crystal	system	functional	CQ(¹¹B) [MHz]	spin-up minus spin-down electron count in the atom's Voronoi cell [electrons]
c-boron nitride	complex formed by C replacing N and C replacing N (CN–CN), charge +1, spin 1/2, about C2v symmetry, nucleus: B with 3 N at 1.56 to 1.57 Å and 1 C at 1.57 Å, 1.57 Å from the atom with the most spin, mean of 4 alike	r²SCAN on HSE06 geometries	-1.13	0.002